A neutral platinum-on-iron antisite (Pt$_{\mathrm{Fe}}$) in tetragonal Fe-Pt-Ni compound FePt$_{4}$Ni$_{3}$ (I4/mmm) (32-atom cell, from the pure elements) was studied in SevenNet-0 (machine-learned potential), where its formation energy equals 0.5 eV.
A neutral Al vacancy (next to 4 Rh and 4 Ru) in Ru2RhAl3 (P4/mmm) (24-atom cell, from the pure elements) was studied in PBEsol, where its formation energy equals 4.4 eV.
A neutral platinum-on-hafnium antisite (Pt$_{\mathrm{Hf}}$) in B33 HfPt (Cmcm) (24-atom cell, Hf-rich) was studied in r2SCAN+SOC (remark: doubtful: it includes the strain energy of another functional's geometry), where its formation energy equals 4.5 eV.
Within GAM, a neutral oxygen vacancy (V$_{\mathrm{O}}$) (3-fold site) in rhombohedral zinc bismuth manganese oxide (ZnBi$_{2}$MnO$_{6}$) (R3) (30-atom cell, from the pure elements) (remark: doubtful: it includes the strain energy of another functional's geometry) is found to have a formation energy of 2.5 eV.
Within r²SCAN, a neutral palladium vacancy (V$_{\mathrm{Pd}}$) (site 1 of 3) in monoclinic Pd-Al compound Pd$_{5}$Al$_{6}$ (C2/m) (33-atom cell, Al-rich) is found to have a formation energy of 0.5 eV.
Within PBEsol, a neutral silicon-on-nickel antisite (Si$_{\mathrm{Ni}}$) (13-fold site) in orthorhombic nickel silicide (Ni$_{2}$Si) (Pmmn) (36-atom cell, Si-rich) is found to have a formation energy of 0.7 eV.
Within r2SCAN+SOC, a neutral Ti vacancy (site 1 of 2) in Ti3Ir (Immm) (36-atom cell, Ti-rich) (remark: doubtful: it includes the strain energy of another functional's geometry) is found to have a formation energy of 3.5 eV.
Within optB86b-vdW, a neutral phosphorus vacancy (V$_{\mathrm{P}}$) in monoclinic potassium silver gold phosphide (K$_{4}$AgAuP$_{2}$) (C2/m) (32-atom cell, from the pure elements) (remark: doubtful: it includes the strain energy of another functional's geometry) is found to have a formation energy of 2.8 eV.
Within r²SCAN, a neutral arsenic vacancy (V$_{\mathrm{As}}$) (next to 4 In) in tetragonal In$_{4}$Ga$_{2}$P$_{3}$As$_{3}$ (P$\bar{4}$m2) (24-atom cell, from the pure elements) is found to have a formation energy of 2.8 eV.
Within r2SCAN+SOC, a neutral H interstitial in La8GeSe7 (I4/mmm) (32-atom cell, from the pure elements) (remark: doubtful: it includes the strain energy of another functional's geometry) is found to have a formation energy of -0.1 eV.
A neutral Pd-on-Hf antisite (site 1 of 3) in Hf5Co4Pd (P4/mmm) (40-atom cell, from the pure elements) was studied in r2SCAN+rVV10 (remark: doubtful: it includes the strain energy of another functional's geometry), where its formation energy equals 1.3 eV.
A neutral aluminum vacancy (V$_{\mathrm{Al}}$) (5-fold site) in orthorhombic Sr-Mg-Ag-Al compound SrMgAgAl$_{2}$ (Imm2) (25-atom cell, from the pure elements) was studied in rev-vdW-DF2 (remark: doubtful: it includes the strain energy of another functional's geometry), where its formation energy equals 1.1 eV.
Within PET-OMat-S (machine-learned potential), neutral interstitial hydrogen (H$_{\mathrm{i}}$) in trigonal lithium ruthenium fluoride (LiRuF$_{6}$) (P312) (24-atom cell, from the pure elements) is found to have a formation energy of -0.9 eV.
Within r²SCAN, a neutral hafnium vacancy (V$_{\mathrm{Hf}}$) (site 2 of 2) in triclinic titanium hafnium niobium oxide (TiHf$_{2}$NbO$_{8}$) (P1) (36-atom cell, from the pure elements) (remark: doubtful: it includes the strain energy of another functional's geometry) is found to have a formation energy of 7.4 eV.
Within r²SCAN, a neutral Ba interstitial in BaAu3Si (I4mm) (25-atom cell, from the pure elements) is found to have a formation energy of 2.3 eV.
Within MACE-MPA-0+D3(BJ) (machine-learned potential), a neutral antimony-on-bromine antisite (Sb$_{\mathrm{Br}}$) in cubic Sr$_{3}$SbBr$_{3}$ (Pm$\bar{3}$m) (28-atom cell, from the pure elements) is found to have a formation energy of 3.8 eV.
Within HSE06, a neutral O vacancy (site 4 of 5) in MgCdZn3O5 (Cm) (30-atom cell, from the pure elements) (remark: doubtful: it includes the strain energy of another functional's geometry) is found to have a formation energy of 3.4 eV.
Within optPBE-vdW, a neutral arsenic vacancy (V$_{\mathrm{As}}$) (site 2 of 3) in monoclinic gallium aluminum arsenide (Ga$_{2}$AlAs$_{3}$) (Cc) (48-atom cell, from the pure elements) (remark: doubtful: it includes the strain energy of another functional's geometry) is found to have a formation energy of 2.7 eV.
A neutral silicon-on-rhodium antisite (Si$_{\mathrm{Rh}}$) in tetragonal yttrium rhodium platinum silicide (YRhPtSi$_{2}$) (I$\bar{4}$m2) (25-atom cell, from the pure elements) was studied in PET-MAD-S 1.6 (machine-learned potential), where its formation energy equals 2.1 eV.
A neutral calcium-on-silicon antisite (Ca$_{\mathrm{Si}}$) (site 2 of 3) in tetragonal calcium ruthenium platinum silicide (Ca$_{2}$RuPt$_{3}$Si$_{4}$) (P$\bar{4}$m2) (40-atom cell, from the pure elements) was studied in PBEsol, where its formation energy equals 0.9 eV.
Within r²SCAN, neutral interstitial boron (B$_{\mathrm{i}}$) in trigonal lanthanum palladium boride (La$_{2}$Pd$_{6}$B) (P$\bar{3}$m1) (27-atom cell, from the pure elements) is found to have a formation energy of 1.2 eV.
Within PBEsol, neutral interstitial hydrogen (H$_{\mathrm{i}}$) in trigonal cesium scandium mercury fluoride (CsScHgF$_{6}$) (P312) (27-atom cell, from the pure elements) is found to have a formation energy of 0.3 eV.
Within PET-OMat-S (machine-learned potential), a neutral nickel vacancy (V$_{\mathrm{Ni}}$) (site 3 of 4) in tetragonal Ni-Zn-Ga compound Ni$_{9}$ZnGa$_{2}$ (P4/mmm) (48-atom cell, from the pure elements) is found to have a formation energy of 1.2 eV.
A neutral iridium-on-copper antisite (Ir$_{\mathrm{Cu}}$) in orthorhombic Ir-Ni-Cu-Al compound Ir$_{2}$NiCu$_{2}$Al$_{3}$ (Cmm2) (32-atom cell, from the pure elements) was studied in r²SCAN, where its formation energy equals -0.1 eV.
Within r²SCAN, a neutral gallium vacancy (V$_{\mathrm{Ga}}$) (5-fold site) in tetragonal Y-Pt-In-Ga compound Y$_{2}$Pt$_{4}$InGa$_{3}$ (P$\bar{4}$m2) (30-atom cell, from the pure elements) is found to have a formation energy of 2.1 eV.
Within rVV10, neutral interstitial palladium (Pd$_{\mathrm{i}}$) in tetragonal uranium palladium antimonide (UPdSb$_{2}$) (P4/nmm) (32-atom cell, from the pure elements) (remark: doubtful: it includes the strain energy of another functional's geometry) is found to have a formation energy of 0.5 eV.
Within HSE06, a neutral zirconium-on-bismuth antisite (Zr$_{\mathrm{Bi}}$) in hexagonal Zr-Ga-Bi compound Zr$_{6}$GaBi$_{2}$ (P$\bar{6}$2m) (27-atom cell, from the pure elements) (remark: doubtful: it includes the strain energy of another functional's geometry) is found to have a formation energy of 3.6 eV.
A neutral Mg interstitial in Sr2MgAg3Bi4 (P-4m2) (30-atom cell, from the pure elements) was studied in r²SCAN, where its formation energy equals 2.4 eV.
Within PET-OMat-S+D3(BJ) (machine-learned potential), a neutral Al vacancy in SrAl2S4 (Cccm) (28-atom cell, from the pure elements) is found to have a formation energy of 5.3 eV.
Within PET-OMAD-S (machine-learned potential), neutral interstitial tellurium (Te$_{\mathrm{i}}$) in rhombohedral La$_{2}$PTe (R3m) (28-atom cell, from the pure elements) is found to have a formation energy of 0.4 eV.
Within r²SCAN, neutral interstitial nitrogen (N$_{\mathrm{i}}$) in monoclinic Co-Pt-Ni compound Co$_{2}$Pt$_{5}$Ni$_{5}$ (C2/m) (36-atom cell, from the pure elements) is found to have a formation energy of 1.6 eV.
Within MACE-MPA-0 (machine-learned potential), a neutral Nb-on-Au antisite in Ta3Nb2Au (P4/mmm) (24-atom cell, from the pure elements) is found to have a formation energy of 0.3 eV.